Simulation summary

When an O atom (bonded to 1 Ga and 3 Zn; 2.88 Å from the defect) at an O vacancy holding two H (charge 0; as two H on metals; the missing O was bonded to 2 In and 2 Zn; nearest metals Zn at 2.1 Å, In at 2.2 Å, Zn at 2.6 Å, In at 3.2 Å and Ga at 3.4 Å) in low-density non-crystalline InGaZnO$_4$ (mass density 5.24 g/cm³) is calculated with DFT-r2SCAN (remark: such values missed their lab check; a learned potential made the glass; includes a lasting rearrangement of the glass), the ¹⁷O quadrupolar coupling constant C_Q is -3.03 MHz and the EFG asymmetry parameter η is 0.57.